{"compound": "wurtzite AlN", "space_group": "P63mc", "system": "Ca on Al's site next to a vacancy of Al", "method": "HSE06 hybrid DFT", "remark": "Ca_Al–v_Al(-4) may not be converged; Ca_Al–v_Al can rearrange into a lower defect", "total magnetisation (charge state -4) [μB]": 0}
{"compound": "Hg(OH)F", "space_group": "P212121", "system": "(001) surface, ending in Hg over OHF, from the bulk band edges", "method": "HSE06 hybrid DFT", "electron affinity [eV]": 4.51}
{"compound": "Dy(IO3)3", "space_group": "P21/c", "system": "S on O's site, site 4e at 0.37 0.66 0.05", "method": "DD-RSH-CAM", "remark": "4f levels left out", "E(3+/4+) - E_VBM [eV]": 2.22, "E_CBM - E(3+/4+) [eV]": 4.10, "E(0/3+) - E_VBM [eV]": 2.45, "E_CBM - E(0/3+) [eV]": 3.87}
{"compound": "AgCuIn2S4", "space_group": "I-42m", "system": "N on S's site, in the growth that favours it most", "method": "r2SCAN with HSE06 band edges", "remark": "further charges may be stable", "midgap formation energy [eV]": 3.30}